amorphous InGaZnO4 (cooled at 3 K/ps), O atom (bonded to 1 In, 1 Ga and 2 Zn; 3.78 Å from the defect) at interstitial H (charge +1; as a hydroxyl; nearest metals In at 2.3 Å, Zn at 2.4 Å, Zn at 2.4 Å, Ga at 2.7 Å and In at 2.8 Å) / HSE06 on r²SCAN geometries (remark: such values missed their lab check; a learned potential made the glass; includes a lasting rearrangement of the glass) / nuclear quadrupole coupling constant C_Q of ¹⁷O -2.64 MHz